At the ωB97X-D3(BJ) level, gaseous IrCp(CO)(NH3)⁺ (doublet, cation of: ammine(carbonyl)(cyclopentadienyl)iridium) shows a zero-point vibrational energy of 3.632 eV.

According to HSE06 on r²SCAN+rVV10 geometries, polar orthorhombic (Pca21) ZrO2 with Sr on 3.12% of the cation sites and compensating vacancies on 1.56% of the O sites ((001) film at +1% biaxial strain, one quasi-random Zr31SrO63 cell, lowest unconstrained path found for polarization reversal in 32 formula units) has a calculated band gap (at the transition state) of 5.10 eV.

At the LAK on r²SCAN geometries level, an H atom (neighbours Ga at 1.60 Å (which has 4 O); nearest O at 2.39 and 2.43 Å) at interstitial H (charge -1; as H on metal; nearest metals Ga at 1.6 Å, Ga at 2.6 Å, In at 2.7 Å, Zn at 2.9 Å and Ga at 3.0 Å) in glassy InGaZnO₄ (remark: such values missed their lab check, which had only other elements; a learned potential made the glass; usually not the lowest form at this charge) shows a ²H quadrupolar coupling constant (C_Q) of 0.069 MHz and a η_Q of 0.12.

At the r²SCAN ΔSCF on r²SCAN+rVV10 geometries level, a surface Ti atom (bonded to 6 N; 3.6 Å below the surface's top heavy atom; one of 12 alike) of TiN(111), with a full layer of F in the places of the next N (remark: its lab check passed, but had no case like this; an idealized termination) shows a ΔE_B(Ti 2p3/2) relative to the substrate line of -0.05 eV, a ΔBE_initial(Ti 2p3/2) vs. substrate peak of -0.17 eV and a final-state relaxation term in BE(Ti 2p3/2) − BE(substrate Ti 2p3/2) of 0.12 eV.

At the scalar-relativistic PBE0 level, a neutral Ar atom interacting with a neutral Mn atom in vacuum (lowest electronic state found, relative to the separated-atom limit) (remark: not checked against measurements) shows an interaction energy at a separation of 1.1 Å of 49.29 eV, an interaction energy at a separation of 1.2 Å of 33.77 eV, an interaction energy at a separation of 1.3 Å of 23.40 eV, an interaction energy at a separation of 1.4 Å of 16.30 eV, an interaction energy at a separation of 1.5 Å of 11.46 eV and an interaction energy at a separation of 1.6 Å of 7.925 eV.

According to LC-ωPBE-D3(BJ)/SMD//B3LYP-D4, Si-Si cleavage by OH⁻(aq) in silicon modeled as the SiH₃-SiH₃ cluster (3 added explicit waters, c(etchant) = 1 mol/L, along the associative path) (remark: this method missed its lab check) has an effective activation Gibbs energy at 25 °C (maximum rise above the lowest preceding minimum, reactants included) of 57.0 kJ/mol and a log10 of the Eyring rate constant per bond (s⁻¹) at 25 °C and 1 M etchant of 2.8.

At the r2SCAN level, an O atom (bonded to 2 In and 2 Zn; to 1 In and 3 Zn without the defect; 1.76 Å from the defect) at an O vacancy (charge +2; the missing O was bonded to 2 In and 2 Zn; nearest metals In at 2.0 Å, Zn at 2.3 Å, Zn at 2.3 Å, In at 3.0 Å and Zn at 3.4 Å) in amorphous indium gallium zinc oxide with an atomic ratio of In:Ga:Zn = 3:1:1 (remark: not checked against measurements; a learned potential made the glass; includes a lasting rearrangement of the glass; without the cell's charged background, about 0.2 eV higher per unit of positive charge; with the core hole its sign may differ) shows an O 1s binding energy shift in the initial-state approximation, relative to the O mean in the pristine film of 0.17 eV and a defect-induced initial-state shift in the O 1s binding energy of the same atom of 0.22 eV.

At the r²SCAN+rVV10 level, the reaction Hf(NMe2)4 → C8H23HfN4* + H* (by C-H scission; Hf(NMe2)4 = tetrakis(dimethylamido)hafnium) at a full inhibitor layer of (dimethylamino)trimethylsilane (bound by SiMe3(NMe2) → SiC5H14N* + ½ H2; 2.0 per nm²) on Co(0001) (clean surface) (1.47 nm² surface unit cell) (remark: not checked against measurements; the inhibitors move aside, over an unknown barrier) shows an adsorbed-product state energy with respect to the isolated reactants of -0.32 eV.

According to binary-encounter-Bethe (BEB) theory on Hartree-Fock orbitals with an ωB97M-V threshold, gaseous AlMe2(NMe2) (name: (dimethylamido)dimethylaluminium) (remark: not checked against measurements) has an electron-impact ionisation rate coefficient for Maxwellian electrons at kT = 2 eV of 5.4e-16 m³/s, an electron-impact ionisation rate coefficient for Maxwellian electrons at kT = 3 eV of 3.8e-15 m³/s, an electron-impact ionisation rate coefficient for Maxwellian electrons at kT = 5 eV of 2.3e-14 m³/s and an electron-impact ionisation rate coefficient for Maxwellian electrons at kT = 10 eV of 1.2e-13 m³/s.

At the PBEsol level, interstitial He in monoclinic ordered Hf₀.₅Zr₀.₅O₂ (space group No. 7) (ordered alloy, at the energy minimum of the migration path) (remark: a rival form or path lies close; not checked against measurements) shows a minimum principal component of the elastic dipole tensor for q = 0 (positive = expansive) of 4.0 eV, a middle principal value of the elastic dipole tensor P_ij at q = 0 (positive = expands the crystal) of 5.8 eV and a highest principal component of the elastic dipole tensor, P_max (charge state 0, positive for expansion of the host) of 7.2 eV.

According to r2SCAN, the Mg–vacancy pair moving on the Ti sublattice in hexagonal close-packed Ti (path: the lowest for long-range travel within one plane) (remark: a rival form or path lies close; the same calculation in PBEsol missed its lab check) has a minimum eigenvalue of ΔP_ij = P_ij(saddle) − ⟨P_ij(ground state)⟩, averaged over orientations, P being the elastic dipole tensor (positive for expansion) of -6.8 eV, a middle eigenvalue of ΔP = P_saddle − ⟨P_ground state⟩, with ⟨ ⟩ the average over orientations (positive for lattice expansion) of 0.4 eV and a largest principal value of the saddle-point elastic dipole tensor relative to the orientationally averaged ground-state dipole tensor (positive for lattice expansion) of 4.6 eV.

At the ωB97M-V//ωB97X-D3(BJ) level, the gas-phase dissociation SiMe2(NHtBu)⁺ → SiMe(NHtBu) + CH3⁺ (remark: not checked against measurements) shows a D(0 K) of 6.37 eV.

At the PBEsol on HSE06 geometries level, interstitial Ti in wurtzite GaN (space group P63mc) (charge +3, spin 1/2, about Cs symmetry, nucleus: Ga with 4 N at 1.91 to 2.01 Å, 2.81 Å from the atom with the most spin) (remark: the isotropic part lacks core polarization) shows a ⁶⁹Ga isotropic hyperfine coupling of 48.6 MHz and a Ga-69 dipolar hyperfine constant A_dip (A∥ = A_iso + 2A_dip) of 1.31 MHz.

At the PBE0-D3(BJ) level, gaseous W(PF3)3 shows a W-P bond length (central atom to ligand) of 2.197 Å, an IAO partial charge of the central W atom of -0.41 e and a q_Bader(W), central atom of 0.63 e.

At the TASK on r²SCAN geometries level, the (111) coherent twin boundary in cubic Si (space group No. 227) (biaxially compressed by 2% in the plane, recurring with a period of 35 Å) (remark: not checked against measurements; a shift away from the gap comes only from the repetition) shows a calculated bandgap narrowing of -0.045 eV, a ΔE_VBM (E_VBM minus that of the perfect crystal) of 0.027 eV and an E_CBM − E_CBM(perfect crystal) of 0.072 eV.

At the r2SCAN level, Ti on Nb's site in Al3Nb (space group I4/mmm) (D022 structure) shows an Ω_rel (supercell size: 256 sites) of -0.3 Å³, a nearest defect atom–Al distance of 2.69 Å and a Q_Bader(Ti), defect atom of 0.82 e.